DFT results

intermetallic ReFe (space group Pmma, orthorhombic) by HISS → computed E$_{g}$ 0.00 eV
silver telluride (Ag$_{3}$Te) (space group Pm-3m, cubic) by PET-MAD-S 1.6 (machine-learned potential) → mean atomic volume 20.3 Å³ per atom